HSE06 on r2SCAN geometries run on gallium zinc oxide (amorphous, 5 Ga per 1 Zn), H that isn't a hydroxyl's at an O vacancy holding two H (charge +1; with a neutral H atom or a hole on O) (remark: not checked against measurements; a learned potential made the glass; such forms are almost never the stable ones; some sites aren't minima in HSE06) finished: average isotropic ¹H HFCC for 6 sites = 596 MHz, minimum isotropic ¹H hyperfine coupling constant over 6 sites = 5.0 MHz, maximum ¹H Fermi contact term among 6 sites = 1293 MHz, variability (1 SD) of the Fermi contact term of the ¹H hyperfine interaction across 6 sites = 535 MHz